First-principles data

HfCrAl6 in P4/mmm (spins 120° spiral) was studied in DFT (PBEsol) (remark: doubtful), where its total energy with respect to the solution started from parallel spins equals 63.42 meV per Cr atom. PdCrP in P-62m, no. 189 (120° magnetic order) was studied in hybrid DFT (HSE06) (remark: doubtful), where its total energy with respect to the solution started from parallel spins equals 338.5 meV per Cr atom. Within DFT (r2SCAN), CrB2 in Cmmm, no. 65 (uudd state) (remark: doubtful: it includes the strain energy of another functional's geometry) is found to have a total energy with respect to the solution started from parallel spins of -53.49 meV per Cr atom. CrIr5 in Cmmm (spins up-up-down) was studied in DFT (r2SCAN) (remark: doubtful: it includes the strain energy of another functional's geometry), where its total energy with respect to the solution started from parallel spins equals 202.4 meV per Cr atom. Within r2SCAN-L, WCrN2 in R3m, no. 160 (++− spin pattern) (remark: doubtful: it includes the strain energy of another functional's geometry) is found to have a total energy with respect to the solution started from parallel spins of -182.8 meV per Cr atom.